At the rev-vdW-DF2//r2SCAN+rVV10 level, the ligand transfer F* + Hacac → acac* + HF, which hands acac to a top Li atom (originally bonded to 5 F) on (100) LiF surface (periodic surface cell, 1.18 nm² in area) (remark: not checked against measurements; other bonds change too) shows a ΔE from separated reactants to adsorbed products, prior to desorption of 1.28 eV.
According to r2SCAN+rVV10, the ligand transfer F* + Al(CH3)3 → CH3* + AlF(CH3)2, which hands CH3 to a top Al atom (originally bonded to 2 O and 2 F; already with 1 CH3 in place of as many F) on surface-fluorinated α-Al₂O₃(0001), 10.2 F nm⁻² (periodic surface cell, 1.37 nm² in area) (remark: not checked against measurements; the ligand ends on another atom; the starting surface has a lower form) has a ΔE_rxn from the most strongly bound state found to the separated products of 1.96 eV.
According to rev-vdW-DF2, the reaction CH2CH(O)CCH* + O* → CHCCH(CH)O* + OH* on Rh(100) (remark: not checked against measurements) has a reaction energy relative to isolated adsorbed species, without coadsorbate interactions of -0.05 eV.
At the optB88-vdW//rev-vdW-DF2 level, MoI* + * → Mo* + I* on Si-terminated Mo₅Si₃(110), with * a surface site (remark: this method puts whole depositions too far uphill) shows a reaction energy relative to isolated adsorbed species, without coadsorbate interactions of 0.58 eV.
According to RPBE//rev-vdW-DF2, the reaction Pt(CH3)2(cod)* → Pt(cyclo[CH2CH2CHCHCH2CHCHCH])(CH3)2* + H* on Pt(111) (cod: 1,5-cyclooctadiene) (remark: this method puts whole depositions too far uphill; an adsorbate's ring lies on the surface, and has nearly left its metal) has a reaction energy relative to isolated adsorbed species, without coadsorbate interactions of -0.28 eV.
At the HSE06-D3(BJ)//r2SCAN+rVV10 with a CCSD(T) cluster correction level, the etch step (*Si)(*SiH)SiH2 + H(g) → (*Si)SiH3 + *SiH• (H• breaking the Si-Si chain bond; once the site has reacted with 1 H2) on Si(110) surface with each topmost Si atom bonded to one H atom (simulation box with 1.25 nm² in-plane area) (remark: not checked against measurements) shows a ΔE (separated reactants → product) of -0.95 eV.
According to optB88-vdW//rev-vdW-DF2, the reaction CH2C(CH2)NC(CH2)N* → CH2C(CH2)N* + CH2CN* on Ni/Si-terminated NiSi(010) (axes b < a < c) (remark: not checked against measurements; the surface itself rearranges) has a reaction energy relative to isolated adsorbed species, without coadsorbate interactions of -0.29 eV.
According to RPBE//rev-vdW-DF2, the dissociation of adsorbed SiF₂ into adsorbed SiF and F on Ir(100) (remark: not checked against measurements) has a reaction energy relative to isolated adsorbed species, without coadsorbate interactions of 0.41 eV.